DFT (PBEsol) run on Ta2N (space group P-3m1, No. 164), random distribution of H on the N sublattice, 12.1 per 100 lattice sites, or 36% of the N sites (remark: a cell changed shape, which a film might not allow) finished: g(EF), electronic density of states per atom at the Fermi level = 0.40 states/(eV atom)
r2SCAN on PBEsol geometries run on HfN (space group Fm-3m, No. 225), random vacancies on the Hf sublattice, 5.8 per 100 lattice sites, or 12% of the Hf sites finished: g(EF), electronic density of states per atom at the Fermi level = 0.21 states/(eV atom)
LDA on PBEsol geometries run on W (space group Im-3m, No. 229), randomly located boron interstitial defects (B_i), 12.0 per 100 lattice sites finished: g(EF), electronic density of states per atom at the Fermi level = 0.52 states/(eV atom)
PBEsol on rescaled r2SCAN geometries run on Mo (space group Im-3m), free-standing 0.86 nm diameter [111] nanowire, 10 atoms per repeat (remark: functionals differ widely on its moments) finished: g(EF), electronic density of states per atom at the Fermi level = 1.51 states/(eV atom)